First-principles data

Formula	Symmetry	System	Functional	Result
double perovskite Sr2InOsO6	-	-	r²SCAN and HSE06	high-frequency dielectric constant ε∞ 4.59; vibrational part of the static dielectric constant 12.7; RI 2.14; birefringence 0.010; reflectance R (hν < Eg) 0.132; electronic contribution to the polarizability 17.1 Å³ per formula unit
K3Cu2O4	Cmcm, No. 63	evaluated at temperature T = 600 K	r2SCAN	median velocity of phonons carrying heat along the worst-conducting direction 2.1 km s⁻¹; median phonon scattering time for heat-carrying modes in the direction of poorest heat conduction 2.1 ps
Mg3CdO4	Cmmm, No. 65	-	r2SCAN	Mg root mean square displacement (1D RMSD) at 298 K 0.071 Å; Cd root mean square displacement (1D RMSD) at 298 K 0.063 Å; O root mean square displacement (1D RMSD) at 298 K 0.071 Å
Na8SnSb4	Fd-3m, No. 227	-	r²SCAN+rVV10	vibrational Helmholtz energy A_vib at 50 K 21 meV atom⁻¹; vibrational Helmholtz energy A_vib at 100 K 15 meV atom⁻¹; vibrational Helmholtz energy A_vib at 200 K -11 meV atom⁻¹; vibrational Helmholtz energy A_vib at 298 K -49 meV atom⁻¹; vibrational Helmholtz energy A_vib at 600 K -208 meV atom⁻¹; vibrational Helmholtz energy A_vib at 1000 K -480 meV atom⁻¹
MgSiO3	Pbcn	-	r2SCAN	Mg root mean square displacement (1D RMSD) at 298 K 0.075 Å; Si root mean square displacement (1D RMSD) at 298 K 0.062 Å; O root mean square displacement (1D RMSD) at 298 K 0.081 Å
SrCuGaF6	C2, No. 5	-	HSE06	high-frequency dielectric constant ε∞ 2.16; RI 1.47; birefringence 0.031; reflectance R (hν < Eg) 0.036; electronic contribution to the polarizability 8.61 Å³ per formula unit
Al2SnTe	I-42d	-	r²SCAN and r²SCAN+rVV10	static εr 13.4
FeCrF6	R-3, No. 148	-	r²SCAN+U and HSE06	high-frequency dielectric constant ε∞ 2.63; vibrational part of the static dielectric constant 4.10; RI 1.62; birefringence 0.028; reflectance R (hν < Eg) 0.056; electronic contribution to the polarizability 8.10 Å³ per formula unit